Simulation summary

| Compound | Symmetry | Case | Theory | Remark | Result |
|---|---|---|---|---|---|
| TaNi₆In | No. 123 | - | DFT (PBEsol) | - | volume per atom 12.1 Å³/atom |
| LaAuInGa2 | C2 | - | r2SCAN meta-GGA | - | electronic density of states near the Fermi level (within about 0.4 eV) 0.296 states/eV per atom |
| NbMoSi₂ | No. 44 | same cell size and shape as NbMoAs₂ | r2SCAN meta-GGA | - | intrinsic resistivity at 300 K 55.7 uOhm cm |
| AgMg₂GaO₄ | No. 121 | - | DFT (PBEsol) | without LO-TO splitting | top zone-centre optical mode 630 cm-1 |
| YZr₃Al₈ | No. 160 | - | MACE-MPA-0 (machine-learned potential) | - | compression modulus 121 GPa |
| Nb₈MoW | No. 2 | - | DFT (PBEsol) | - | compression modulus 202 GPa |
| InGaSe₂ | No. 156 | shear strain of +3% between the [112̄0] and [0001] directions | HSE06+D3 | - | calculated E_gap 1.34 eV |
| CdZn7S5Se3 | P3m1 | - | r2SCAN meta-GGA | - | calculated lowest direct bandgap 1.817 eV |